A Zn atom (with a share of the trapped electrons; neighbours O at 2.01, 2.01 and 2.22 Å; nearest metal Ga at 2.48 Å; 3.75 Å from the defect) at interstitial H (charge -1; as a hydroxyl; nearest metals Ga at 2.4 Å, Ga at 2.5 Å, Zn at 2.8 Å, Ga at 2.9 Å and Ga at 3.1 Å) in glassy InGaZnO4 was studied in HSE06 on r2SCAN geometries (remark: such values missed their lab check; a learned potential made the glass; metals trap two of the electrons, and in HSE06 such forms are almost never as stable as charge +1), where its ⁶⁷Zn quadrupolar coupling constant C_Q equals 28.0 MHz and its η_Q equals 0.74.